- isolated system of one neutral potassium atom and one neutral krypton atom, sign convention: + for a positive Kr end, state: lowest found: scalar-relativistic r2SCAN permanent dipole moment (PDM) at R = 3.25 Å 1.96 D, permanent dipole moment (PDM) at R = 3.5 Å 1.64 D